Computed values

BiInSn2Te4 [I-4m2] by r2SCAN+rVV10 -> mean Bader basin volume (Bi) 28.8 Å³, mean Bader basin volume (In) 24.7 Å³, mean Bader basin volume (Sn) 26.0 Å³, mean Bader basin volume (Te) 37.2 Å³
Ca2PdAu3Al4 [P-4m2] by r2SCAN meta-GGA -> colour CIELAB (L*) 84, colour CIELAB (a*) 3, colour CIELAB (b*) 0.00, colour CIELAB (C*) 3
C12H6O3 [C2/c] by r2SCAN+SOC -> r2SCAN gap with the coupling 3.17 eV
Ca3Au2Sn2 [C2/m] by r2SCAN meta-GGA -> colour CIELAB (L*) 77, colour CIELAB (a*) -6, colour CIELAB (b*) -1, colour CIELAB (C*) 6